Calculated properties

1. Bi5SnS5 (space group C2/m): TM density of states within about 0.4 eV of the Fermi energy 0.400 states/eV per atom
2. ZrMn6AlIn3Sn2 (space group P-6m2, #187), ISPIN = 1: DFT (r2SCAN) density of states within about 0.4 eV of the Fermi energy 1.315 states/eV per atom
3. W4SO7 (space group R3, #146): DFT (LDA) density of states within about 0.4 eV of the Fermi energy 0.482 states/eV per atom
4. Ga5Al3Bi8 (space group Amm2, #38): TPSS density of states within about 0.4 eV of the Fermi energy 0.086 states/eV per atom
5. Hf2TiV2Se10 (space group P-3m1, #164): DFT (LDA) density of states within about 0.4 eV of the Fermi energy 0.504 states/eV per atom, spin polarisation near the Fermi level 18.74 %, isotropic shear modulus μ (Hill approximation) 31.64 GPa, E_Hill 75.60 GPa, elastic stiffness c11 105.5 GPa, elastic stiffness c12 9.22 GPa
6. HfVSn2S8 (space group P3m1), +0.5% biaxial strain in the (0001) plane: MVS density of states within about 0.4 eV of the Fermi energy 0.245 states/eV per atom, spin polarisation near the Fermi level 85.97 %, highest spin moment of any atom 1.299 Bohr magnetons
7. WVRe2Te8 (space group Imm2, #44): rev-vdW-DF2 (remark: doubtful: the average over energy may be far from the value at the Fermi level itself, and can even change the other way) density of states within about 0.4 eV of the Fermi energy 0.632 states/eV per atom
8. Mg3IrO6 (space group R-3, #148): revTPSS density of states within about 0.4 eV of the Fermi energy 0.623 states/eV per atom